Computed values

AlIn4AsSb4 (Imm2), (100) facet, 9.0 Å thin film by hybrid DFT (HSE06) => ionization potential 5.0 eV
Mg2SnGeN4 (Pc) by DFT (PBEsol) => hole effective mass mh* harmonically averaged over directions 0.501 m0, ΔE_mix vs. Pna21 MgGeN2 and Pna21 MgSnN2 5.275 meV/atom
Fe3Co3NiPt (C2/m) by PBEsol+DMFT => maximum long-time d-shell magnetic moment in the paramagnetic phase 2.118 Bohr magnetons, highest instantaneous on-site magnetic moment of the d electrons 2.537 Bohr magnetons
AlIn5P4As2 (Pm), point defect Al_P^{×} (site 4 of 4), 24-atom simulation cell, with respect to the elemental phases by hybrid DFT (HSE06) (remark: doubtful: it includes the strain energy of another functional's geometry) => formation energy 3.3 eV
Zn8Hf3Sc (P3m1), point defect C_i^{×}, 36-atom simulation cell, with respect to the elemental phases by DFT (PBEsol) => formation energy 1.1 eV
Ge3Si (C2), neutral Ge vacancy (site 3 of 5), 24-atom cell, Ge-rich by MS1 (remark: doubtful: it includes the strain energy of another functional's geometry) => formation energy 2.3 eV
IrLiCs2Br6 (P-3m1), point defect Se_Br, sublattice concentration 1/18 by r2SCAN+D3(BJ)-ATM => net spin magnetisation per cell 1 Bohr magnetons, highest spin magnetic moment among all atomic sites 0.399 Bohr magnetons
MgVI4 (R-3m), Sr substituting for Mg, 1 in 4 by PBEsol+DMFT => maximum long-time d-shell magnetic moment in the paramagnetic phase 3.026 Bohr magnetons, highest instantaneous on-site magnetic moment of the d electrons 3.112 Bohr magnetons
GaPdY2 (P4/mmm), point defect Al_Ga, sublattice concentration 1/8 by DFT (PBEsol) => ΔE_sub 0.4 eV
IrCuS2 (P21/m) by DFT (PBEsol) => elastic Debye temperature θD 264.3 K
Ni9Nb5Ti (Cm) by r2SCAN+rVV10 => volume per atom 13 Å3/atom
BiIn2Pd8 (Cmmm), point defect Cd_In, sublattice concentration 1/6 by DFT (PBEsol) => ΔE_sub 0.8 eV
Ga6IrRuBa2 (Fm-3m), point defect Pd_Ru, sublattice concentration 1/4 by DFT (PBEsol) => electronic DOS in a window of about ±0.4 eV centered on the Fermi energy 0.403 states/eV per atom
AgYMg2, film with its surfaces parallel to the (110) planes, ≈7 Å thick, Mg → In substitution at the outermost Mg sites by hybrid DFT (HSE06) (remark: doubtful) => E_vac − EF 3.8 eV
enargite-type Cu3SbS4, point defect Zn_Cu (site 1 of 2), sublattice concentration 1/12 by PET-OMat-S (machine-learned potential) => ΔE_sub -0.6 eV
Rh5V3 (Amm2), point defect Va_Rh^{×} (site 2 of 3), 32-atom simulation cell by r2SCAN+D3(BJ)-ATM (remark: doubtful: the cells may be in different spin or electronic states, so their differences needn't come from the stated change) => electronic DOS in a window of about ±0.4 eV centered on the Fermi energy 0.849 states/eV per atom, net spin magnetisation per cell 10.62 Bohr magnetons
GaMg2 (P63/mmc), (10-10) facet, 10.8 Å thin film by v2-sregTM (remark: doubtful) => electronic DOS in a window of about ±0.2 eV centered on the Fermi energy 0.335 states/eV per atom
ScAl2Si2 (P-3m1), (0001) surface, 12.3 Å film by DFT-LDA (remark: doubtful: it includes the strain energy of another functional's geometry) => specific surface energy 1.1 J/m^2
In3Pd2 (P-3m1), point defect Pb_In (6-fold site), Pb doping level: 5.56% by DFT (PBEsol) => electronic DOS in a window of about ±0.4 eV centered on the Fermi energy 0.294 states/eV per atom
CuW4Ta5 (P4/mmm), (110) facet, 9.1 Å thin film by DFT (r2SCAN) => electronic DOS in a window of about ±0.2 eV centered on the Fermi energy 0.814 states/eV per atom
In4Ag2AsPTe4 (C222) by DFT (PBEsol) (remark: doubtful: it relaxed to a cell whose proportions differ from the given one's by over 8%) => shear sound speed (polycrystalline) 1.730 km s⁻¹, elastic Debye temperature θD 184.5 K
IrRuMo4WTa (Pmm2) by optB88-vdW => electronic DOS in a window of about ±0.4 eV centered on the Fermi energy 1.045 states/eV per atom
AlAu5, film with its surfaces parallel to the (10-10) planes, film thickness ca. 13 Å, Miller–Bravais indices {11-20} in the hexagonal parent, Hg substitution at the outermost Au positions by HISS => E_vac − EF 4.5 eV
Ti3In3Al2 (P-62m), (10-10) surface, 19.2 Å film by HSE12s => electronic DOS in a window of about ±0.2 eV centered on the Fermi energy 0.388 states/eV per atom
LaMgSb2 (P4/nmm) by DFT (PBEsol) => electronic DOS in a window of about ±0.4 eV centered on the Fermi energy 0.456 states/eV per atom
Zr5Ti3Pd2Au2 (Imm2) by PET-OMat-S (machine-learned potential) => volume per atom 19 Å3/atom
SnGeSSe3 (P-1) by rVV10 => theoretical HOMO-LUMO gap 0.000 eV
Ni7Nb2 (C2/m), vanadium on the niobium site, V doping level: 12.5% by DFT (PBEsol) => electronic DOS in a window of about ±0.4 eV centered on the Fermi energy 0.933 states/eV per atom
Nb12TaSb3 (Pmmm) by DFT (r2SCAN) => lattice constant a 5.280 Å, b-axis lattice constant 5.287 Å, length of lattice vector c 10.56 Å
V2CS (P63/mmc) by DFT (r2SCAN) => electronic DOS in a window of about ±0.4 eV centered on the Fermi energy 0.683 states/eV per atom
Ni4CaSb2 (P42/mnm), (100) facet, 11.3 Å thin film by hybrid DFT (HSE06) (remark: doubtful: it includes the strain energy of another functional's geometry) => specific surface energy 0.8 J/m^2
PtSn4S10 (C2/m), two-dimensional structure, 1 monolayer by r2SCAN+D3(BJ) => E_f -0.5 eV per atom